(1 0 0) tetragonal SrRhGa surface (P4/nmm, No. 129), t_film = 8.7 Å by DFT-HSE06 (remark: doubtful: it includes the strain energy of another functional's geometry) => surface energy γ 1.0 J m-2
(1 0 0) monoclinic ordered Zr0.5Ti0.5Ge0.5Si1.5 surface (C2, No. 5), t_film = 8.7 Å by DFT-r2SCAN => surface energy γ 1.5 J m-2